When Al2Ga4InN7 [R3m] is calculated with SevenNet-0 (machine-learned potential), the elastic tensor component C44 is 70.37 GPa, the Voigt-Reuss-Hill Poisson ratio ν_VRH is 0.297, the empirically estimated Vickers hardness is 12.60 GPa, the isotropic aggregate VP is 7.327 km s⁻¹, the transverse wave speed cT in a polycrystalline solid is 3.935 km s⁻¹ and the Debye characteristic temperature from elastic data is 571.2 K.